DFT results

compound, case, method, remark, result
bare Cu(111), "reaction HfI4 → HfI3* + I* at a full inhibitor layer of butanethiol (bound by BuSH → C4H9S* + ½ H2; 6.1 per nm²), 1.48 nm² cell", r²SCAN+rVV10, "not checked against measurements; a product has no bond to the surface, and might desorb; includes a rearrangement of the surface; the inhibitors move aside, over an unknown barrier", E(adsorbed products) − E(separated reactants) -0.15 eV
"Br atom transfer from adsorbed SiBr2I2 to the Si-terminated Mo3Si(110) surface, leaving SiBrI2*", -, rev-vdW-DF2, not checked against measurements, reaction energy at infinite separation of the adsorbed species -0.46 eV
amorphous HfO2 with 6.7 OH per 100 Å² of surface, "reaction Hf(NMe2)4 → HfC8H24N4(H)* (in which the surface's O-H bond parts, with what it took from the surface in brackets; Hf(NMe2)4 = tetrakis(dimethylamido)hafnium) at a full inhibitor layer of methoxytrimethylsilane (bound by SiMe3(OMe) + H* → SiC3H9* + CH4O; 2.5 per nm²), surface cell area 1.19 nm²", r²SCAN+rVV10, "not checked against measurements; a product has no bond to the surface, and might desorb; one patch of a glass that a learned potential made", E(adsorbed products) − E(separated reactants) -0.79 eV
the reaction Mo(N(CH3)2)2(NH)* + H* → Mo(N(CH3)2)(NH)* + HN(CH3)2* on Mo/N-terminated β-Mo2N(001), -, r²SCAN+rVV10//rev-vdW-DF2, this method puts whole depositions too far uphill, reaction energy at infinite separation of the adsorbed species 0.21 eV
bare Ru(0001), "reaction Ta(NtBu)(NMe2)3 → Ta(NtBu)(NMe2)2* + NMe2* (Ta(NtBu)(NMe2)3 = (tert-butylimido)tris(dimethylamido)tantalum) at a full inhibitor layer of (dimethylamino)trimethylsilane (bound by SiMe3(NMe2) → SiC5H14N* + ½ H2; 1.9 per nm²), 1.57 nm² cell", rev-vdW-DF2//r²SCAN+rVV10, "not checked against measurements; the inhibitors move aside, over an unknown barrier", E(adsorbed products) − E(separated reactants) 1.52 eV
dissociation of adsorbed C2H6 into 2 adsorbed CH3 on the Si-terminated CoSi2(111) surface, -, rev-vdW-DF2, not checked against measurements, reaction energy at infinite separation of the adsorbed species -0.29 eV
otherwise clean Si(001)-(2×1) surface, "reaction GeH2* → GeH* + H* (decomposition of an adsorbed fragment; the group's H moves to a surface Si atom that is bonded to its site) bridging neighbouring atoms of two dimers in one row (Si and Si), 2.36 nm² supercell", rev-vdW-DF2//r²SCAN+rVV10, not checked against measurements, "reaction energy to the product, at the best site found -0.94 eV"
reaction cyclo[CH(SiCl3)CHCHCHCH]* → (Cp)* + SiCl3* on Ni/Si-terminated NiSi(010) (axes b < a < c), -, rev-vdW-DF2, not checked against measurements, reaction energy at infinite separation of the adsorbed species -0.43 eV
decomposition of surface-bound C2H6 to 2 surface-bound CH3 fragments on aluminum/rhodium-terminated RhAl(110), -, optB88-vdW//rev-vdW-DF2, not checked against measurements, reaction energy at infinite separation of the adsorbed species 0.74 eV
HN(CH3)2* → CH3NHCH2* + H* on Co(0001), -, optB88-vdW//rev-vdW-DF2, not checked against measurements, reaction energy at infinite separation of the adsorbed species 0.10 eV
Si0.5Ge0.5(100) (2×1) reconstruction with one F on each atom of the dimers, "etch step (*Si)SiF3 + F(g) → *Si• + SiF4(g) (F• breaking the last Si-Si back bond; once the site has reacted with 2 F2), starting bonds around one Si of the site, in Å: r(Si–F) = 1.56, 1.59 and 1.60, r(Si–Si) = 2.34, lateral cell area 1.22 nm²", HSE06-D3(BJ)//r²SCAN+rVV10, not checked against measurements; its electronic state is in doubt; one random arrangement of the alloy, "reaction energy to the adsorbed products, referenced to the separated reactants, excluding desorption -4.55 eV; E_des(product) 0.49 eV"
bare TiN(100), "reaction [CH3S]* + MoCl5 → Cl* + [CH3S]MoCl4* at a full inhibitor layer of methanethiol (bound by MeSH → CH3S* + ½ H2; 6.2 per nm²), less one molecule per cell,, 1.78 nm² cell", optB88-vdW//r²SCAN+rVV10, not checked against measurements; in the adsorbed product the ligand only bridges to the surface, E(adsorbed products) − E(separated reactants) -2.08 eV
amorphous Al2O3 (7.2 OH/nm²) after the reaction Ru(dmbd)(CO)3 → Ru(dmbd)(CO)2* + CO, "reaction Ru(dmbd)(CO)2* + H2 → RuH(CO)2(dmbd·H)*, surface cell area 1.11 nm²", ωB97M-V//r²SCAN+rVV10, not checked against measurements; one patch of a glass that a learned potential made; the slab has a lower form, E(adsorbed products) − E(separated reactants) 0.00 eV
"amorphous SiO2 with a methylated surface, used as a model of SiOCH, having 2.8 Si-CH3 and 1.4 OH per square nanometer", "reaction O-H* + SiMe3(NHSiMe3) → O-SiMe3* + SiMe3(NH2) (SiMe3(NHSiMe3) = hexamethyldisilazane), surface cell area 1.45 nm²", HSE06-D3(BJ)//r²SCAN+rVV10, not checked against measurements; one patch of a glass that a learned potential made; the slab may have a lower form, E(adsorbed products) − E(separated reactants) -1.43 eV; overall energy change of reaction from isolated reactants to isolated products -0.88 eV; energy of desorption of the volatile product 0.55 eV
reaction Sc(Cp)* → Sc(cyclo[CCHCHCHCH])* + H* on Al/Sc-terminated Al3Sc(111) precovered with 13.8 Al per nm², supercell area of 1.16 nm², rev-vdW-DF2, this method puts whole depositions too far uphill; the surface itself rearranges, reaction energy at infinite separation of the adsorbed species 0.44 eV
the reaction Ru(dmbd)(CO)3* → Ru(CH3C(CH)C(CH2)CH3)(CO)3* + H* on Ru/Si-terminated CsCl-type RuSi(110), "dmbd: 2,3-dimethylbutadiene", rev-vdW-DF2, this method puts whole depositions too far uphill, reaction energy at infinite separation of the adsorbed species -1.01 eV
"hydrogenated silicon nitride glass (SiN:H, H atomic fraction 20%) represented by Si44N62H26", "reaction Si-N + H2 → Si-H + H-N of one molecule with one Si-N bond, mean value for 3 representative bonds", r²SCAN on r²SCAN+rVV10 geometries, the same calculation in r2SCAN+rVV10 missed its lab check on reaction energies; the glass is a bond-switching model; at some sites the attacked bond doesn't fully break, "energy of reaction from the separated gas molecule and glass, negative when energetically favored 1.79 eV"
elementary step SiHF3* → SiF3* + H* on the Ni-terminated (100) surface of δ-Ni2Si (axes b < a < c), -, r²SCAN+rVV10//rev-vdW-DF2, not checked against measurements, reaction energy at infinite separation of the adsorbed species -0.01 eV
(110)-oriented germanium in which every top surface atom carries one H atom, "etch step (*Ge)(*GeH)GeF2 + F2(g) → (*Ge)GeF3 + *GeHF (F2 breaking the Ge-Ge chain bond; once the site has reacted with 1 HF), cell area 1.36 nm²", rev-vdW-DF2//r²SCAN+rVV10, not checked against measurements, reaction energy from separated reactants to product -5.54 eV; ΔEr for the best of the sites examined (separated reactants to product) -5.81 eV
"amorphous MoO3 with an OH density of 4.1 nm⁻², as a model of native Mo oxide", "reaction O-H* + Mo(NtBu)2(NMe2)2 → O-Mo(NtBu)(NHtBu)(NMe2)2* (Mo(NtBu)2(NMe2)2 = bis(tert-butylimido)bis(dimethylamido)molybdenum), surface cell area 1.46 nm²", HSE06-D3(BJ)//r²SCAN+rVV10, not checked against measurements; one patch of a glass that a learned potential made, E(adsorbed products) − E(separated reactants) -1.96 eV
otherwise H-terminated GaN(0001) with one Si atom substituted at the nearest equivalent top-layer site not bonded to the reaction site, "reaction CH3* + H* → CH4(g) (recombinative desorption) at two neighbouring top atoms (Ga-CH3 and Ga-H), H adatoms at 0.75 per surface atom, 1.05 nm² cell", rev-vdW-DF2//r²SCAN+rVV10, not checked against measurements, "reaction energy to the adsorbed products, before desorption 1.89 eV"
amorphous Ta2O5 with 4.7 OH per 100 Å² of surface, "reaction O-H* + Ru(EtCp)(NC4H4) → O-Ru(NC4H4)* + EtCpH (Ru(EtCp)(NC4H4) = (ethylcyclopentadienyl)(pyrrolyl)ruthenium), surface cell area 1.27 nm²", r²SCAN+rVV10, not checked against measurements; one patch of a glass that a learned potential made; the slab has a lower form, E(adsorbed products) − E(separated reactants) -0.45 eV; overall energy change of reaction from isolated reactants to isolated products 1.14 eV; energy of desorption of the volatile product 1.59 eV
dissociation of surface-bound cyclo[CH(SiCl2)CHCHCHCH] into cyclo[CH(SiCl)CHCHCHCH]* and Cl* on TaSi2(10-12) terminated by Si, -, optB88-vdW//rev-vdW-DF2, not checked against measurements, reaction energy at infinite separation of the adsorbed species -0.11 eV
AlN glass, "reaction Al-N + HCl → Al-Cl + H-N of one molecule with one Al-N bond, for one 1.89 Å Al–N linkage taken as typical, its attacked Al having 4 bonds to N and its outgoing N bridging 4 Al at 100°, 121° and 122° to the linkage", PBE0-D3(BJ) on r²SCAN+rVV10 geometries, the same calculation in r2SCAN+rVV10 missed its lab check on reaction energies; a learned potential made the glass; other bonds change too; the search is unsure in glasses with a metal; the molecule falls apart with no barrier; the attacked bond doesn't fully break, "energy of reaction from the separated gas molecule and glass, negative when energetically favored 2.02 eV"
amorphous Si3N4 with 4.3 NH2 and 4.3 NH per nm², "reaction [CH2O3S]H* + RuO4 → [CH2O3S]ORuO2(OH)* at a full inhibitor layer of methanesulfonic acid (bound by MeSO3H + NH2* → CH3SO3* + NH3; 3.4 per nm²), less one molecule per cell,, 1.16 nm² cell", r²SCAN+rVV10, not checked against measurements; its edge-sharing tetrahedra may be unusually reactive; one patch of a glass that a learned potential made; the slab has a lower form, E(adsorbed products) − E(separated reactants) -0.97 eV
bare tungsten(110), "reaction IiPr → C9H15N2* + H* (by C-H scission; IiPr = 1,3-diisopropylimidazol-2-ylidene), surface cell area 1.13 nm²", optB88-vdW//r²SCAN+rVV10, not checked against measurements, E(adsorbed products) − E(separated reactants) -3.73 eV
pristine tetragonal SrTiO3(001) with SrO termination, "etch step *OH + *OH → *O + H2O(g) (H2O forming from OH and a neighbouring OH; once the site has reacted with 2 HBr), 1.21 nm² supercell", r²SCAN+rVV10, not checked against measurements; the initial surface may have a lower form; the product is barely a minimum, "reaction energy to the adsorbed products, before desorption 0.39 eV"
Y2Si2O7 glass, "reaction Y-O + H2O → Y-OH + H-O of one molecule with one Y-O bond, at one 2.32 Å bond chosen for a low-lying TS, where the attacked Y has 8 O neighbors and the leaving O has 1 Si and 2 Y, at 100° and 163° to the bond", r²SCAN on r²SCAN+rVV10 geometries, the same calculation in r2SCAN+rVV10 missed its lab check on reaction energies; a learned potential made the glass; other bonds change too; the search is unsure in glasses with a metal; the attacked bond doesn't fully break, "energy of reaction from the separated gas molecule and glass, negative when energetically favored -1.26 eV"
reaction Al(acac)(CH3)* → Al(acac)* + CH3* on Al/Ni-terminated NiAl(110), acac: acetylacetonate, rev-vdW-DF2, this method puts whole depositions too far uphill, reaction energy at infinite separation of the adsorbed species 0.62 eV
C2H4* → 2 CH2* on Rh(211), -, optB88-vdW//rev-vdW-DF2, not checked against measurements, reaction energy at infinite separation of the adsorbed species 0.29 eV
the reaction CHOH* → HCO* + H* on Ir(111), -, rev-vdW-DF2, not checked against measurements, reaction energy at infinite separation of the adsorbed species -0.30 eV
the reaction BHOC(CH3)(CHC(CH3)(O))* → acac* + BH* on Mo(321), acac: acetylacetonate, rev-vdW-DF2, not checked against measurements, reaction energy at infinite separation of the adsorbed species -0.36 eV